Calculated properties

Calculations on the fcc platinum(110) surface (9.7 Å slab) with DFT-PBEsol yield a mean NN distance of 2.674 Å, a slab thickness between the outermost nuclei of 8.027 Å and a minimum atomic pair distance r_min of 2.660 Å.

With DFT-PBEsol, we obtain for the Ca4Sb2Se(11-20) surface (space group P-6m2) (7.4 Å slab) a mean NN distance of 2.887 Å, a slab thickness between the outermost nuclei of 5.192 Å and a minimum atomic pair distance r_min of 2.701 Å.

Calculations on the AlNaSi(100) surface (space group P4/nmm) (4.1 Å slab) with DFT-PBEsol yield a mean NN distance of 2.593 Å, a slab thickness between the outermost nuclei of 2.257 Å and a minimum atomic pair distance r_min of 2.438 Å.

Calculations on the (111) surface of Ni3Si (space group Pm-3m) (4.0 Å film) with DFT-PBE yield a mean NN distance of 2.417 Å, a slab thickness between the outermost nuclei of 1.989 Å and a minimum atomic pair distance r_min of 2.417 Å.

Calculations on the (010) surface of Ru3NiPt2Al6 (space group Cmmm) (19.2 Å film) with DFT-r2SCAN yield a mean NN distance of 2.540 Å, a slab thickness between the outermost nuclei of 17.06 Å and a minimum atomic pair distance r_min of 2.506 Å.

Calculations on the (100) surface of TiNbO4 (space group P-421m) (4.8 Å film) with DFT-PBE yield a mean NN distance of 1.882 Å, a slab thickness between the outermost nuclei of 4.577 Å and a minimum atomic pair distance r_min of 1.871 Å.

Calculations on a sheet of BiSbSeTe2 (space group R3m) (1 layer) with rev-vdW-DF2 yield a mean NN distance of 3.027 Å, a geometric thickness (center to center of the outermost atoms) of 7.212 Å and an a-axis lattice constant of 4.249 Å.

Calculations on the NiRu(110) surface (space group P4/mmm) (9.0 Å slab) with DFT-PBEsol yield a mean NN distance of 2.495 Å, a slab thickness between the outermost nuclei of 7.114 Å and a minimum atomic pair distance r_min of 2.468 Å.